Simulation summary

r2SCAN gives ZrAuIn (space group F-43m) a density ρ of 9.90 g/cm^3, a signed distance to the hull of all other phases (positive above) of -74 meV per atom and a cohesive energy of the solid of 4.44 eV/atom.

r²SCAN+U gives CuV3O8 (space group P-1) a density ρ of 3.82 g/cm^3 and a signed distance to the hull of all other phases (positive above) of 21 meV per atom.